| compound | symmetry | system | method | remark | on-site force constant of Sc along the softest direction [eV/Å²] | Sc self-force constant in the principal direction of intermediate stiffness [eV/Å²] | maximum principal value of the onsite force-constant tensor Φ_ii of the scandium atom [eV/Å²] |
|---|---|---|---|---|---|---|---|
| α-Al2O3 | R-3c, rhombohedral | Al-site Sc, charge state -1, 1 unpaired electron | GGA-PBEsol | sensitive to a small gap between the defect's levels | 12.9 | 23.2 | 23.2 |